Simulation summary

Crystal	Space group	Case	Functional	Result
Y3Cu4Si4	C2/m	Li substituting for Cu, 1 in 12	DFT-PBEsol	length of lattice vector a 7.669 Å; cell parameter along the b axis 13.57 Å; c lattice constant 4.100 Å; mean dopant-site bond length (CN = 5) 2.517 Å; relative change in volume per atom 0.538 %
ScHf2TaC4	P2/m	neutral hafnium vacancy (site 1 of 2), vs. pure elements, 32 atoms/cell	DFT-r2SCAN	defect formation enthalpy ΔH_f 9.18 eV
ZrNiSi (100) surface	I4/mmm	11.1 Å thick layer	DFT-r2SCAN	electronic density of states near the Fermi level (within about 0.2 eV) 0.705 states/eV per atom
Pb4AsI5	C2/m	-	TASK	electron effective mass m* 0.24 m₀
SrCuNiP2	I-4m2	Ag substituting for Ni, 1 in 5	PBEsol+DMFT	maximum long-time d-shell magnetic moment in the paramagnetic phase 0.067 μB; max. instantaneous d moment 0.949 μB
Sn3GeS3Se5	P3m1	-	r²SCAN+rVV10	calculated largest eigenvalue gap in the neighborhood of the Fermi level 0.345 eV; calculated HOMO-LUMO energy gap ΔE_HL 0.345 eV
CsPb2Cl5 (100) surface	Immm	10.8 Å thick layer	DFT-HSE06	surface energy γ 0.17 J/m2
Y2Cu4GaAl3	P-4m2	-	DFT-r2SCAN	length of lattice vector a 4.102 Å; c lattice constant 10.11 Å